First-principles data

crystal & symmetry & system & functional & elastic Debye temperature [K] \\
\hline
Na₂MgSiS₄ & I-42m & fixed Na₂MgGeS₄ cell & DFT (PBEsol) & 301.1 \\
In2Al3As4Sb & Imm2 & - & PET-OMat-S (machine-learned potential) & 283.2 \\